{"formula": "Si(111):H, one H on each top Si atom, after substituting Cl for 5.2 H per nm²", "case": "1.15 nm² cell", "xc": "r2SCAN+rVV10", "remark": "from a provisional projection", "mean ICOHP of the intact back bonds to Si before the modification (surface Si bonded to 1 Cl of the added atoms) [eV]": -5.55, "mean ICOHP of the intact back bonds to Si after the modification (surface Si bonded to 1 Cl of the added atoms) [eV]": -5.54}